Computed values

PBEsol predicts that ZrVSi [P4/nmm] has a calculated density of 5.92 g/cm^3, a decomposition energy (negative if stable) of -46 meV per atom and a Fermi-level density of states of 0.49 per eV per atom.